DFT results

crystal  space group  case  functional  remark  result
monoclinic Pt2Te3  No. 12  Ga at the Pt position (Ga_Pt) (next to 3 Pt and 3 Te), substituted fraction x = 1/12  r2SCAN  -  DOS near EF (about ±0.4 eV) 0.337 states/eV per atom
SnPt2STe3Se2  Cm  -  MS1  -  DOS near EF (about ±0.4 eV) 0.215 states/eV per atom
Ba2AgIn7  C222  Mg substituting for In (site 1 of 5), 1 in 21  r2SCAN+SOC  -  DOS near EF (about ±0.4 eV) 0.373 states/eV per atom
tetragonal BaMg4Ge2Si  No. 123  neutral Si vacancy (V_Si), 32-atom host supercell  PBEsol  -  DOS near EF (about ±0.4 eV) 0.271 states/eV per atom
BaPt2P2  I4/mmm  neutral Ba vacancy, 25-atom cell  HISS  -  DOS near EF (about ±0.4 eV) 0.185 states/eV per atom
orthorhombic ordered Hf0.5Zr0.5TiAs  No. 63  -  r2SCAN+SOC  -  DOS near EF (about ±0.4 eV) 0.534 states/eV per atom; ZrTiAs–HfTiAs mixing energy (I4/mmm endmembers as reference) 1.360 meV/atom
trigonal Ru2Rh3Co5  No. 156  -  optB86b-vdW  -  DOS near EF (about ±0.4 eV) 1.254 states/eV per atom; spin polarization around the Fermi energy -11.31 %; largest atomic spin magnetic moment 1.733 μB
orthorhombic YIrGe  No. 62  -  PBEsol  -  DOS near EF (about ±0.4 eV) 0.429 states/eV per atom
tetragonal Y2PdGa7  No. 99  neutral interstitial H (H_i), 30-atom host supercell  HSE06  -  DOS near EF (about ±0.4 eV) 0.229 states/eV per atom
orthorhombic Nb2WGe6  No. 21  -  mBEEF  -  DOS near EF (about ±0.4 eV) 0.349 states/eV per atom
Sr2Mg5Si3  P4mm  neutral H interstitial, 30-atom cell  TM  -  DOS near EF (about ±0.4 eV) 0.282 states/eV per atom
Cd5S3Se2  Immm  Bi substituting for S (site 1 of 2), 1 in 9  PBEsol  doubtful: it relaxed to a cell whose proportions differ from the given one's by over 8%  DOS near EF (about ±0.4 eV) 0.264 states/eV per atom
tetragonal Rb2WClI5  No. 107  -  r2SCAN  -  DOS near EF (about ±0.4 eV) 0.790 states/eV per atom
NbPd14Zn  P4/mmm  neutral Pd vacancy (site 4 of 5), 32-atom cell  vdW-DF3-opt2  -  DOS near EF (about ±0.4 eV) 0.987 states/eV per atom
tetragonal Ti5Ir3  No. 123  Ru at the Ir position (Ru_Ir) (site 2 of 2), substituted fraction x = 1/12  PBEsol  -  DOS near EF (about ±0.4 eV) 0.704 states/eV per atom
NbIr4Al5  P4/mmm  Sn substituting for Al (site 3 of 3), 1 in 20  OFR2  -  DOS near EF (about ±0.4 eV) 0.314 states/eV per atom
orthorhombic Cu3SbS4  No. 31  -  r2SCAN+rVV10  -  DOS near EF (about ±0.4 eV) 0.206 states/eV per atom
MnPdTe2  R3m  Bi substituting for Te (next to 3 Mn and 1 Pd), 1 in 14  rVV10  -  DOS near EF (about ±0.4 eV) 0.540 states/eV per atom; spin polarization around the Fermi energy 20.76 %; net spin magnetization integrated over the cell 24.07 μB; largest atomic spin magnetic moment 3.731 μB
rhombohedral Be17Ta2  No. 166  -  WC  -  DOS near EF (about ±0.4 eV) 0.176 states/eV per atom
La2Zn4Al3Si  P-4m2  neutral Si-on-Zn antisite (site 2 of 3), 40-atom cell  M06-SX  -  DOS near EF (about ±0.4 eV) 0.191 states/eV per atom
YB  R-3m  neutral Y vacancy, 28-atom cell  SG4  -  DOS near EF (about ±0.4 eV) 0.699 states/eV per atom
Zr2Pd4ZnAl  P-3m1  In substituting for Pd (next to 4 Pd, 3 Zn and 4 Zr), 1 in 16  r2SCAN+rVV10  -  DOS near EF (about ±0.4 eV) 0.524 states/eV per atom
HfTi5N4  P-1  neutral Ti vacancy (site 2 of 3), 30-atom cell  r2SCAN+SOC  -  DOS near EF (about ±0.4 eV) 0.525 states/eV per atom
orthorhombic Sr3Rh8B6  No. 69  N at the B position (N_B) (5-fold site), substituted fraction x = 1/12  HISS  -  DOS near EF (about ±0.4 eV) 0.160 states/eV per atom